crystal, symmetry, system, theory, work function [eV], expt.
Co1 Cr1 Er1 Si2(100), P4/nmm, -, r2SCAN, 4.2, -
ThCr2Si2-type BaPd2As2, I4/mmm, (102) surface, r2SCAN, 3.8, -
Fe2 Mn1 P3(101), Pnma, -, r2SCAN, 5.0, -
NaZnBi, Pnma, (101) surface, r2SCAN+rVV10, 3.3, -
Tb2CdGe2, P4/mbm, (210) surface, r2SCAN, 4.1, -
Co1 Si1(210), P2_1/c, treated as non-magnetic, r2SCAN, 4.9, Co1 Si1 (P213): work function = 4.87 eV (polycrystal)
Ge1 Mn1(211), P4/mmm, -, r2SCAN, 4.2, -
Mn5 Pt1 Rh4(10-14), R-3m, -, r2SCAN, 4.1, -
B2 FeRh, Pm-3m, (210) surface, r2SCAN, 4.3, -
Co3 Ga1(111), P4/mmm, -, r2SCAN, 4.9, -
Co5 Cu4 Se8(101), P4/mmm, -, r2SCAN, 5.4, -
Ga1 Hg1 Mn2(001), P4/mmm, -, r2SCAN, 4.0, -
NiAs-type IrSn(20-21), -, -, r2SCAN, 4.4, -
Ni4 W1(101), I4/m, treated as non-magnetic, r2SCAN, 4.7, -
As1 Sb1(0001), R-3m, -, r2SCAN+D4, 4.0, -
La3 Rh3 Sb4(110), I-43d, -, r2SCAN, 3.9, -
Au1 O4 Tl1 Zn2(10-17), R-3m, -, r2SCAN, 5.2, -
TaPtCu, Pnma, (001) surface, r2SCAN, 5.2, -
Fe3 Nb2 Ru2 Sb5 Ti3(100), Imm2, -, PBEsol, 4.2, -
V4BS8, F-43m, (100) surface, r2SCAN, 5.0, -
Ge1 Sb2 Zn1(011), Pmma, -, r2SCAN+rVV10, 4.2, -
D022 TaPt3, I4/mmm, (001) surface, r2SCAN, 4.6, -
V6Sn2C, P-3m1, (21-30) surface, PBEsol, 4.2, -
Al1 Co1 Mn2(221), P4_2/mnm, -, r2SCAN, 4.5, -
Co2 Fe3 Y1(20-21), P6/mmm, -, r2SCAN, 3.9, -
orthorhombic CoTe2(120), -, -, r2SCAN+D4, 4.9, -
B1 Ru3(11-20), R-3c, -, r2SCAN, 5.0, -
Re3Co, Pm-3n, "(211) surface, no spin", PBEsol, 4.8, -
Ti1 W1(210), Fd-3m, -, r2SCAN+rVV10, 4.1, -
monoclinic MoO2(11-1), -, -, r2SCAN, 4.2, MoO2 (P21/c): work function = 5.9 eV (photoemission spectroscopy)
Al1 Cr2 Ru3(01-14), P-3m1, -, PBEsol, 4.5, -
O8 Ru3 Ti1(010), Immm, -, r2SCAN, 6.0, -